First-principles data

When IrAs2 (iridium diarsenide) in No. 2 is calculated with r²SCAN+D4, the resistivity times mean free path, along the worst axis is 62.0 10⁻¹⁶ Ω m² and the ratio of the highest to the middle plasma frequency is 1.37.
We ran r²SCAN+U on CuAsO4 in C2/c and found that its net magnetic moment is 0.00 μB per atom.